Computed values

Compound	Case	Method	Remark	Core-level In 3d binding-energy shift (relative to its element's mean in the defect-free film) [eV]
low-density amorphous structure of InGaZnO4 at 5.53 grams per cubic centimetre	In atom (with a share of the trapped electrons; neighbours O at 2.13, 2.23 and 2.30 Å; nearest metal Zn at 2.82 Å; 4.48 Å from the defect) at interstitial H (charge -1; as a hydroxyl; nearest metals Zn at 2.3 Å, Zn at 2.4 Å, Ga at 3.0 Å, In at 3.0 Å and Zn at 3.0 Å)	LAK ΔSCF on r²SCAN geometries	not checked against measurements; a learned potential made the glass; metals trap two of the electrons, and in HSE06 such forms are almost never as stable as charge +1; includes a lasting rearrangement of the glass; without the cell's charged background, about 0.2 eV higher per unit of positive charge	-0.41